Compound; Symmetry; Case; Theory; Remark; Result; experiment
PbCdSSe; R3m; (11-20) surface, 6.0 Å film; GGA-PBEsol; -; electron affinity 3.61 eV; -
Mg3ZnO4; Pm-3m; indium atom occupying a magnesium lattice site (In(Mg)), sublattice concentration 1/12; PET-OMat-S+D3(BJ) (machine-learned potential); -; ΔE_sub 5.11 eV; -
fcc Co; -; (111) face, film 16.0 angstroms in thickness; GGA-PBEsol; -; E_surf 2.46 J/m2; Co (Fm-3m): mean surface energy = 2.282 J/m² (high temperature, near melting point)
ε-Ag3Sn; Pmmn; -; PBE+D3; -; density of states within about 0.2 eV of the Fermi energy 0.260 states/eV per atom; -
Ru2Rh; C2/m; (001) surface, 18.4 Å film; optB88-vdW; -; density of states within about 0.2 eV of the Fermi energy 1.107 states/eV per atom; -
PtNi3Al4; Cmmm; (100) face, film 14.6 angstroms in thickness; r2SCAN meta-GGA; -; density of states within about 0.2 eV of the Fermi energy 0.432 states/eV per atom; -
InAlPSb; R3m; (11-20) surface, 10.7 Å film; PBEsol+D3(BJ); doubtful: it includes the strain energy of another functional's geometry; E_surf 0.89 J/m2; -
SrCd2As2; P-3m1; (0001) face, film 22.0 angstroms in thickness; revTPSS; -; ionization energy 4.05 eV; -
HgZnSe2; R3m; gold atom occupying a mercury lattice site (Au(Hg)), sublattice concentration 1/7; GGA-PBE; -; "a-axis lattice constant 4.204 Å; cell parameter along the c axis 20.96 Å; average distance from the dopant site to its 4 nearest neighbors 2.580 Å; relative change in volume per atom -1.238 %"; -
IrPtCu2Al8; P422; -; GGA-PBE; doubtful: it includes the strain energy of another functional's geometry; ΔE_f -0.43 eV atom⁻¹; -
Cd2SeTe; P3m1; (11-20) face, film 4.4 angstroms in thickness; DFT-LDA; -; electron affinity 3.74 eV; -
SnSSe; P2_1/m; nanosheet, 1L; PBE+D3(BJ); -; electron affinity 5.19 eV; -
Y2O3; R-3c; (0001) face, film 15.2 angstroms in thickness; GGA-PBEsol; -; electron affinity 1.11 eV; Y2O3 (Ia-3): electron affinity = 1.84 eV
berndtite (SnS2); P-3m1; nanosheet, 2 layers thick; rev-vdW-DF2; -; ionization energy 6.90 eV; SnS2 (P-3m1): ionisation energy = 6.44 eV (single crystal, 300 K, slight surface contamination, possible band bending, XPS)
Cu4MnCdSn2S8; Amm2; -; HSE06 hybrid DFT; -; maximum local spin moment 4.290 Bohr magnetons; -
Ge2STe; Pm; neutral vacant tellurium site (Va(Te)), 32 atoms per supercell, pure elements as reference; DFT-LDA; doubtful; formation enthalpy 1.66 eV; -